First-principles data

According to rev-vdW-DF2, Br substituted for a single top-layer Ti atom at the Si/Ti-terminated (131) face of C54-structured TiSi$_{2}$ (indexed with a < b < c, Br off-site after relaxation) (remark: this method missed its lab check on pure metals; metastable, as the impurity lies lower away from the site; reference state: a host atom moved far off its site; reference state: metastable, as a structure with a displaced host atom lies lower) has an energy change on moving the impurity to this site from an equivalent site 4.6 Å below the surface of -5.07 eV.